compound & space group & system & theory & remark & result \\
\hline
a-Ga-Zn-O (cation ratio Ga:Zn = 1:2) & - & Zn atom (neighbours O at 1.94, 1.95 and 2.01 Å; nearest metal Zn at 2.90 Å; 3.78 Å from the defect) at an O vacancy holding one H (charge 0; as H on metal; the missing O was bonded to 1 Ga and 3 Zn; nearest metals Zn at 1.7 Å, Zn at 1.9 Å, Zn at 2.3 Å, Ga at 2.7 Å and Zn at 3.3 Å) & LAK on r²SCAN geometries & a learned potential made the glass; this form is never the stable one in HSE06 & s-orbital spin population in the atom's PAW sphere 0.026 electrons; on-site p spin magnetisation within the PAW radius 0.027 electrons; d spin density integrated over the atom's PAW sphere 0.008 electrons \\
bare CoSi2(111), ending in a Si-Co-Si trilayer & - & Cl atom (bonded to Mo, and to Si of the surface) of intact adsorbed MoO2Cl2, coverage 0.91 per nm² & r²SCAN+rVV10 & partly dissociated, with a bond stretched by over 18% & Cl–Mo bond length 2.78 Å; Cl–Si bond length to the surface 2.15 Å; z − z(top heavy atom of the adsorbate-free surface) 2.3 Å \\
SrIrP & P213 & r2SCAN structure & r²SCAN + Boltzmann transport with a constant mean free path & not checked against measurements & three-axis average of the transverse orbital MR at a field-mean free path product of 100 T nm 0.75 %; three-axis average of the transverse orbital MR at a field-mean free path product of 1000 T nm 40 %; relative resistivity change from orbital motion in a longitudinal magnetic field, averaged over three axes at Bℓ = 100 T nm 0.31 %; relative resistivity change from orbital motion in a longitudinal magnetic field, averaged over three axes at Bℓ = 1000 T nm 9.4 % \\
the gas-phase dissociative ionization e⁻ + HN3 → N2⁺ + NH + 2 e⁻ & - & parent molecule: hydrazoic acid & PBE0-D3(BJ)//ωB97X-D3(BJ) & - & 0 K thermochemical limit for the reaction 16.73 eV \\